Computed values

[r²SCAN+rVV10] SiH4 adsorbed on a free monolayer of WS2, coverage 0.72 per nm², intact (remark: not checked against measurements): binding energy to the surface (negative if bound) = -0.18 eV
[ωB97M-V//PBE0-D3(BJ)] gas-phase reaction Cu(iPr-amd) → Cu + iPr-amd, iPr-amd: N,N'-diisopropylacetamidinate (remark: not checked against measurements): heat of reaction, ΔH, at 298 K = 268.5 kJ/mol
[r²SCAN + T-matrix and Boltzmann transport] MgO in Fm-3m, interstitial Ni, neutral, 1e20 defects/cm³ (remark: this method missed its lab check; rough, as an atom is too loosely held to be harmonic): mean inverse phonon lifetime at 2 THz from defect-induced force-constant changes alone = 79 ns⁻¹, mean inverse phonon lifetime at 3 THz from defect-induced force-constant changes alone = 290 ns⁻¹, mean inverse phonon lifetime at 4 THz from defect-induced force-constant changes alone = 210 ns⁻¹, mean inverse phonon lifetime at 6 THz from defect-induced force-constant changes alone = 200 ns⁻¹, mean inverse phonon lifetime at 8 THz from defect-induced force-constant changes alone = 220 ns⁻¹, mean inverse phonon lifetime at 12 THz from defect-induced force-constant changes alone = 270 ns⁻¹
[DFT (r2SCAN)] a-InGaZnO₄ (cooling rate 270 K/ps), O atom (bonded to 1 In and 3 Zn; 3.28 Å from the defect) at an O vacancy holding two H (charge +2; as one H on metal and a hydroxyl; the missing O was bonded to 2 In and 1 Ga; nearest metals Ga at 1.8 Å, In at 2.4 Å, Zn at 2.9 Å, In at 3.0 Å and In at 3.7 Å) (remark: not checked against measurements; a learned potential made the glass; without the cell's charged background, about 0.2 eV higher per unit of positive charge; with the core hole its sign may differ): O 1s binding energy shift in the initial-state approximation, relative to the O mean in the pristine film = 0.33 eV, initial-state contribution to the O 1s binding energy shift, referenced to the same atom with no defect present = -0.07 eV
[scalar-relativistic CCSD(T)] free pair of neutral sulfur and scandium atoms, lowest-energy state found, zero impact parameter, as a function of c.m. collision energy (remark: not checked against measurements): r_min at 3000 eV = 0.2951 Å
[optB88-vdW//PBE0-D3(BJ)] gas-phase reaction Al(C2H5)Cl2 → AlHCl2 + C2H4 (remark: the same calculation in ωB97M-V missed its lab check): heat of reaction, ΔH, at 298 K = 119.5 kJ/mol
[r²SCAN+rVV10] hydroxylated monoclinic HfO2(-111), with 2.3 terminal OH and 2.3 bridging OH per nm², O atom (in C3H9HfNO; bonded to H and Hf, and to Hf of the surface) of the adsorbed product of the step (O)2Hf(NEtMe)2* + H2O → (O)2Hf(NEtMe)(OH)* + HNEtMe (earlier: Hf(NEtMe)4 binds at O-H and loses NEtMe as HNEtMe, then the grafted group loses NEtMe as HNEtMe to another O-H), coverage 0.76 per nm² (remark: the product may have lower forms): O–H bond length = 0.96 Å, O–Hf bond length = 2.13 Å, oxygen–hafnium bond distance to the surface = 2.18 Å, height z (z = 0 at the top heavy atom of the adsorbate-free surface) = 0.4 Å
[r²SCAN + Boltzmann transport with electron-phonon scattering] SrGe2 in P-3m1 (remark: this method missed its lab check on Hall coefficients for a constant mean free path; so anisotropic that a polycrystal's value can lie far from the mean): ordinary Hall coefficient for B ∥ a and ωcτ ≪ 1 at 295 K (RH < 0 for electrons) = 153 ×10⁻¹⁰ m³/C, ordinary Hall coefficient R0 in the low-field limit (T = 295 K, H ∥ c, negative for electrons) = 89.8 ×10⁻¹⁰ m³/C, orientation-averaged normal Hall coefficient at 295 K (low field, negative for n-type conduction) = 132 ×10⁻¹⁰ m³/C, lattice-scattering-limited Hall mobility at 295 K based on averages over directions = 240 cm² V⁻¹ s⁻¹